Computed values

Formula & Symmetry & System & Method & Conduction band minimum below the vacuum level [eV] \\
\hline
cubic BiAgSr (110) surface & F-43m, No. 216 & 10.0 Å film & r²SCAN+D3(BJ) & 3.32 \\
orthorhombic CuCsSe (100) surface & Cmcm, No. 63 & 5.4 Å film & r²SCAN+rVV10+SOC & 0.59 \\
Ag2GeS2Te & Imm2 & (100) surface, 6.2 Å film & optB88-vdW & 4.52 \\
monoclinic PbCa2Br6 & C2/m, No. 12 & sheet, 2 layers & HISS+SOC & 3.85 \\
Zn6S5Se & C2 & (100) surface, 11.5 Å film & PBEsol & 3.74 \\
orthorhombic B2NP (110) surface & Pmc21, No. 26 & 12.5 Å film & WC & 4.16 \\
monoclinic HgAg2GeSe3Te (010) surface & Cm, No. 8 & 4.2 Å film & LDA & 4.23 \\
orthorhombic CsO (110) surface & Cmce, No. 64 & 15.9 Å film & HSE12s & 0.71 \\
tetragonal Al2CuAgS4 (100) surface & I-42m, No. 121 & 8.0 Å film & HSE06 & 4.79 \\
trigonal Al3InAs4 (11-20) surface & P3m1, No. 156 & 8.2 Å film & LDA & 3.86 \\
monoclinic HgN2 (010) surface & C2/m, No. 12 & 8.7 Å film & PBEsol & 3.19 \\
monoclinic MoSi2O6 (001) surface & C2/c, No. 15 & 9.7 Å film & HSE06 & 6.72 \\
perovskite SrHfS3 & Pnma & (100) surface, 14.1 Å film & vdW-DF3-opt1 & 4.50 \\
monoclinic Li3SbNi2O6 (010) surface & C2/m, No. 12 & 8.9 Å film & HSE06 & 2.33 \\
Ti2Se3 & R-3c & (10-11) surface, 7.8 Å film & LDA & 4.81 \\
monoclinic Sc2Te3 (010) surface & C2/m, No. 12 & 18.2 Å film & r²SCAN+SOC & 4.47 \\
monoclinic Ag2SrTe2 (010) surface & C2/c, No. 15 & 8.8 Å film & optPBE-vdW & 3.00 \\
CdHg2Te3 & I-4m2 & (100) surface, 9.2 Å film & PBEsol & 4.19 \\
monoclinic Pb2HgBr4 (001) surface & C2/m, No. 12 & 21.7 Å film & r2SCAN & 4.43 \\
Cd4ZnS5 & Imm2 & (100) surface, 8.1 Å film & HSEsol & 3.96 \\
tetragonal Ga2SiSe (110) surface & I-42d, No. 122 & 8.0 Å film & HISS & 3.90 \\
orthorhombic InBi3Se6 (110) surface & Cmc21, No. 36 & 8.9 Å film & r²SCAN+D3(BJ)-ATM & 4.50 \\
monoclinic Bi3SbTe6 (010) surface & P21/m, No. 11 & 8.6 Å film & LDA & 4.34 \\
antifluorite Mg2Ge & Fm-3m & (111) surface, 14.7 Å film & HSE06@PBE & 2.62 \\